DFT results

NbZr$_{3}$HfN$_{5}$ [Cm], carbon-on-nitrogen substitution (C$_{N}$) (site 5 of 5), 1 in 15 | MACE-MPA-0 (machine-learned potential) | substitution energy 1.02 eV
Zn$_{3}$CdS$_{2}$Se$_{2}$ [P-4m2], phosphorus-on-sulfur substitution (P$_{S}$), 1 in 8 | r2SCAN meta-GGA | substitution energy 2.40 eV
Nb$_{2}$BaO$_{6}$ [Pbam], rhenium-on-niobium substitution (Re$_{Nb}$), 1 in 8 | DFT (PBEsol) (remark: doubtful) | substitution energy 4.94 eV
Y2ScAg [P4/mmm], Ta substituting for Sc, 1 in 8 | DFT (PBEsol) | substitution energy 0.65 eV
SrLiBO$_{3}$ [P2$_{1}$/c], germanium-on-boron substitution (Ge$_{B}$), 1 in 4 | HSE06 hybrid DFT | substitution energy 4.83 eV
AlBa [R-3m], thallium-on-aluminum substitution (Tl$_{Al}$), 1 in 14 | r2SCAN+SOC | substitution energy -0.29 eV
α-Ti [P63/mmc], Au substituting for Ti, 1 in 36 | HSE06 hybrid DFT | substitution energy -0.52 eV
RuTi$_{2}$Sr$_{3}$O$_{9}$ [P-3m1], barium-on-strontium substitution (Ba$_{Sr}$) (site 2 of 2), 1 in 6 | SCAN+rVV10 (remark: doubtful: it includes the strain energy of another functional's geometry) | substitution energy 0.19 eV
Ti$_{2}$NbSi$_{2}$C$_{5}$ [P3m1], antimony-on-silicon substitution (Sb$_{Si}$) (site 1 of 2), 1 in 8 | PET-MAD-S 1.6 (machine-learned potential) | substitution energy 2.82 eV
LiInSi2O6 [C2/c], Zn substituting for In, 1 in 4 | r2SCAN+rVV10 | substitution energy 2.90 eV
CaCuO2 [P4/mmm], Zr substituting for Ca, 1 in 8 | HSE06 hybrid DFT (remark: doubtful) | substitution energy -2.30 eV
Al$_{4}$Ir$_{5}$Ta [P4/mmm], niobium-on-tantalum substitution (Nb$_{Ta}$), 1 in 4 | DFT (PBEsol) | substitution energy 0.05 eV